Simulation summary

Compound  Symmetry  Case  Method  Remark  Energy of cleavage [J m-2]
vanadium diselenide  #164  atomically thin sheet, 5 layers  rev-vdW-DF2  -  0.39
Sb$_4$Se$_3$S$_3$  #10  atomically thin sheet, 2 layers  PBE+D3(BJ)  -  0.38
SnGeSSe$_3$  #6  atomically thin sheet, 2 layers  PET-MAD-S 1.6+D3(BJ) (machine-learned potential)  -  0.35
SnCuO$_2$  #99  atomically thin sheet, 2 layers  DFT-LDA  doubtful: it includes the strain energy of another functional's geometry  0.44
SnBiInTe4  R3m  sheet, 1 layer  DFT-LDA  -  0.37
BiSbSeTe2  R3m  sheet, 1 layer  r2SCAN+D3(BJ)  -  0.32
3R-molybdenum disulfide  -  atomically thin sheet, 1 layer  PBE+D3(BJ)  -  0.53
β-gallium selenide  #194  atomically thin sheet, 1 layer  r2SCAN+D3(BJ)  -  0.26
CdI2-type magnesium iodide  -  atomically thin sheet, 3 layers  PBE+D3(BJ)  -  0.22
WMoSe$_4$  #51  atomically thin sheet, 2 layers  PET-OMAD-S+D3(BJ) (machine-learned potential)  -  0.92
GeGa$_2$Te$_4$  #160  atomically thin sheet, 1 layer  rVV10  doubtful  0.43
CeLaTe$_6$  #38  atomically thin sheet, 1 layer  PBE+D3(BJ)  doubtful  0.53